rev-vdW-DF2//r2SCAN+rVV10 run on TiN(111) where the next N layer is entirely NH, reaction N-H* + TiBr4 → N-TiBr3* + HBr (first ligand exchange), periodic surface cell, 0.93 nm² (remark: r2SCAN+rVV10 missed its lab check on barriers; a higher saddle may lie on the way; a lower path may exist) finished: E_a (relative to the adsorbed state) = 1.02 eV, ΔE‡ measured from the infinitely separated reactants = 0.07 eV, reverse reaction barrier measured from an intermediate = 1.04 eV
r2SCAN+rVV10 run on Ge(111) with a monolayer of H (one on each outermost Ge atom), etch step (*Ge)3GeH + H(g) → (*Ge)2GeH2 + *Ge• (H• breaking the Ge-Ge back bond), supercell cross-section 1.25 nm² (remark: this method missed its lab check on barriers; for an etchant aimed at that atom, though a free one may go elsewhere; no saddle was found; semilocal DFT tends to lower or remove radicals' barriers) finished: activation energy E_a referenced to the path's starting point = 0.00 eV
RPBE//r2SCAN+rVV10 run on Si(111) with a monolayer of H (one on each outermost Si atom), etch step (*Si)3Si(CH3) + HF(g) → (*Si)2SiF(CH3) + *SiH (HF breaking the Si-Si back bond), supercell cross-section 1.15 nm² (remark: r2SCAN+rVV10 missed its lab check on barriers; a lower path may exist) finished: forward barrier from the adsorbed state = 2.19 eV, transition-state energy minus the sum of the isolated reactant energies = 2.17 eV, reverse barrier height = 1.84 eV
HSE06-D3(BJ)//r2SCAN+rVV10 with a ωB97M-V cluster correction run on β-Si3N4(0001) (NH2: 6.0/nm², NH: 6.0/nm²), reaction N-H* + Ga(NMe2)3 → N-Ga(NMe2)2* + HNMe2 (first ligand exchange), slab area 1.50 nm² per cell (remark: r2SCAN+rVV10 missed its lab check on barriers) finished: forward barrier from the adsorbed state = 0.75 eV, energy of the activated complex with the isolated reactants taken as zero = -0.48 eV, reverse activation energy relative to the adsorbed products = 1.21 eV, overall barrier E_b (biggest climb from any state to a downstream state, up to and including desorption) = 1.20 eV
HSE06-D3(BJ)//r2SCAN+rVV10 run on otherwise clean InN(10-10) surface, reaction NH3(g) + Cl* → NH2* + HCl(g) (exchange with a surface group; the molecule's H atom bonds to the surface group's Cl atom, and the rest of the molecule stays on the surface) at a surface In atom, H on an adjacent N, 1.61 nm² surface cell (remark: not checked against measurements; a higher saddle may lie on the way; the barrier may be largely the molecule's release from another site; the products lie above the transition state; the saddle covers only part of the step; the saddle may be that of another motion) finished: E_a (relative to the adsorbed state) = 1.36 eV, ΔE‡ measured from the infinitely separated reactants = -0.35 eV, max(E_j − E_i) over all states i and later states j of the reaction path, including the desorbed state = 2.86 eV
r2SCAN+rVV10 run on Cl-terminated Si0.5Ge0.5(100)-(2×1) with one Cl per dimer atom, etch step (*Si)GeCl3 + *Ge-Cl → *Si + *Ge + GeCl4(g) (GeCl4 leaving, with a neighbour's Cl; once the site has reacted with 2 Cl2), at the Ge that starts bonded to Cl at 2.18, Cl at 2.18, Cl at 2.19, Cl at 2.78 and Si at 2.53 Å, whose 2.53 Å bond breaks, 1.22 nm² cell (remark: this method missed its lab check on barriers; a higher saddle may lie on the way; includes the strain of a crowded layer; one random arrangement of the alloy; the saddle covers only a later part of the step) finished: activation energy E_a referenced to the path's starting point = 0.23 eV, max(E_later − E_earlier) over all pairs of states on the reaction pathway, desorption included = 0.26 eV
rev-vdW-DF2//r2SCAN+rVV10 run on α-cristobalite SiO2(101) with 4.9 single silanols per nm², reaction Y-O-H* + LaCp3 → Y-O-La(C5H5)2* + CpH (next cycle's ligand exchange; following O-H* + YCp3 → O-Y(C5H5)2* + CpH and then O-Y(C5H5)2* + H2O → O-Y(C5H5)(OH)* + CpH and then O-Y(C5H5)(OH)* + H2O → O-Y(OH)2* + CpH; the grafted Y is bonded to three O and one OH of the surface), 1.63 nm² cell (remark: r2SCAN+rVV10 missed its lab check on barriers; a surface group had already gained or lost an atom, unlike in the equation; the starting fragment isn't quite the equation's) finished: forward barrier from the adsorbed state = 1.02 eV, energy of the activated complex with the isolated reactants taken as zero = -0.76 eV, reverse activation energy relative to the adsorbed products = 0.19 eV, overall barrier E_b (biggest climb from any state to a downstream state, up to and including desorption) = 1.53 eV
ωB97M-V//r2SCAN+rVV10 run on otherwise clean GaAs(110) surface, reaction AsH3(g) + CH3* → AsH2* + CH4(g) (exchange with a surface group; the molecule's H atom bonds to the surface group's C atom, and the rest of the molecule stays on the surface) at a surface Ga atom, H on an adjacent As, 1.35 nm² surface cell (remark: not checked against measurements) finished: E_a (relative to the adsorbed state) = 1.27 eV, ΔE‡ measured from the infinitely separated reactants = 0.54 eV, reverse activation energy from the adsorbed products = 1.68 eV
RPBE//r2SCAN+rVV10 run on (-111)-oriented HfF4 surface, ligand transfer F* + Hacac → acac* + HF, which hands acac to a top Hf atom (originally bonded to 6 F), 1.78 nm^2 surface supercell (remark: r2SCAN+rVV10 missed its lab check on barriers) finished: activation energy E_a, referenced to the adsorbed state = 0.71 eV, relative energy of the transition state, with the separated reactants as zero = 0.58 eV, reverse activation energy from the adsorbed products = 0.57 eV
rev-vdW-DF2//r2SCAN+rVV10 run on adsorbate-free Ni(111), reaction N2H4 → NH2* + NH2* (dissociative adsorption), periodic surface cell, 0.83 nm² (remark: r2SCAN+rVV10 missed its lab check on barriers) finished: E_a (relative to the adsorbed state) = 0.52 eV, ΔE‡ measured from the infinitely separated reactants = -0.72 eV, activation energy of the reverse reaction = 1.91 eV
r2SCAN+rVV10 run on amorphous phase of InGaZnO4, reaction Ga-O + NH3 → Ga-NH2 + H-O of one molecule with one Ga-O bond, attack at Ga 5-fold coordinated by O, leaving O linked to 1 Ga and 2 In at 97° and 150° to the reacting bond, one 1.85 Å bond chosen for low product energy (remark: barely checked against measurements; a learned potential made the glass; other bonds change too; probably about 0.2 eV too low, to judge by coupled cluster on molecules; the search is unsure in glasses with a metal; includes the molecule's move from another atom, where it may react more easily; the attacked bond doesn't fully break) finished: activation energy relative to the molecule's lowest-energy state next to the bond = 1.50 eV
r2SCAN+rVV10 run on (110)-oriented GaSb with a clean surface, etch step (*Cl)(*SbH)GaCl2 → the surface without it + GaCl3(g) (GaCl3 leaving; once the site has reacted with 3 HCl), 1.58 nm^2 surface supercell (remark: not checked against measurements; no saddle was found) finished: forward activation energy = 1.43 eV
r2SCAN+rVV10 run on hydroxylated monoclinic ZrO2(-111), with 2.3 terminal OH, 2.3 bridging OH and 2.3 H2O per nm², reaction O-H* + SiH(NMe2)3 → O-SiH(NMe2)2* + HNMe2 (first ligand exchange), 1.33 nm² cell (remark: this method missed its lab check on barriers) finished: E_a (relative to the adsorbed state) = 0.43 eV, ΔE‡ measured from the infinitely separated reactants = -0.48 eV, reverse activation energy from the adsorbed products = 1.17 eV, max(E_j − E_i) over all states i and later states j of the reaction path, including the desorbed state = 0.53 eV
RPBE//r2SCAN+rVV10 run on non-crystalline Si2N2O with functional groups at areal densities of 1.7 nm⁻² (NH2), 3.4 nm⁻² (OH) and 3.4 nm⁻² (NH), etch step (*N)(*O)2Si(OH) + H2O(g) + H2O(g) → (*N)(*O)Si(OH)2 + *OH + H2O(g) (H2O breaking the Si-O back bond, with a second H2O as the proton's relay), reaction site: Si, initial bonds to O: 1.62, 1.63 and 1.63 Å, to N: 1.71 Å, bond broken: 1.63 Å, cell area: 1.18 nm² (remark: r2SCAN+rVV10 missed its lab check on barriers; its edge-sharing tetrahedra may be unusually reactive; one patch of a glass that a learned potential made; one site of one small amorphous model; the surface is metastable, as it has a lower form) finished: forward barrier from the adsorbed state = 1.28 eV, transition-state energy minus the sum of the isolated reactant energies = 0.76 eV, reverse activation energy relative to the adsorbed products = 0.66 eV
PBE0-D3(BJ) on r2SCAN+rVV10 geometries run on hydrogenated amorphous Si network (H12Si108) in which 10% of the atoms are H, reaction Si-H + H2S → Si-SH + H2 of one molecule with one Si-H bond, at a representative 1.49 Å bond whose attacked Si binds 1 H and 3 Si and whose leaving H binds 1 Si (remark: barely checked against measurements; a learned potential made the glass; other bonds change too; probably about 0.2 eV too low, to judge by coupled cluster on molecules; includes the molecule's move from another atom, where it may react more easily) finished: activation energy relative to the molecule's lowest-energy state next to the bond = 0.61 eV
rev-vdW-DF2//r2SCAN+rVV10 run on (100)-oriented MgO with a clean surface, ligand transfer O* + GeF4 → O-GeF3* + F*, which hands F to a top Mg atom (originally bonded to 5 O), 1.41 nm^2 surface supercell (remark: not checked against measurements; a lower path may exist; the saddle may be that of another motion) finished: activation energy E_a, referenced to the adsorbed state = 1.99 eV, relative energy of the transition state, with the separated reactants as zero = -0.02 eV, activation energy of the reverse reaction = 0.03 eV